hydroxylated monoclinic HfO2(-111) with 2.3×10¹⁴ cm⁻² terminal and 2.3×10¹⁴ cm⁻² bridging OH groups, reaction O-H* + O-Sn(NMe2)3* → (O)2Sn(NMe2)2* + HNMe2 (later ligand exchange; following O-H* + Sn(NMe2)4 → O-Sn(NMe2)3* + HNMe2; the grafted Sn is bonded to two O of the surface), 1.31 nm² supercell; transition-state theory on RPBE//r²SCAN+rVV10 (remark: r2SCAN+rVV10 missed its lab check on barriers); log10[k(100 °C)/s⁻¹]: -1.8; log10[k(200 °C)/s⁻¹]: 1.2; log10[k(300 °C)/s⁻¹]: 3.2; log10[k(400 °C)/s⁻¹]: 4.5
α-cristobalite SiO2(101) with 4.9 OCH3 per nm², one impact of a neutral 25 eV Ar atom, incident along the normal, aimed at a point 0.1 Å from the highest Si atom, on a line that passes 1.24 Å from H 1.9 Å above the top and 1.33 Å from C 0.8 Å above the top, slab at 0 K, depths below the host's highest atom, negative above it; r²SCAN molecular dynamics (remark: the total energy wasn't well conserved; one trajectory, not a mean); E_kin,proj(t = 1.2 fs): 25.01 eV; E_kin,proj(t = 7.1 fs): 24.93 eV; E_kin,proj(t = 13 fs): 24.40 eV; E_kin,proj(t = 19 fs): 22.60 eV; E_kin,proj(t = 25.2 fs): 19.37 eV; E_kin,proj(t = 33 fs): 12.45 eV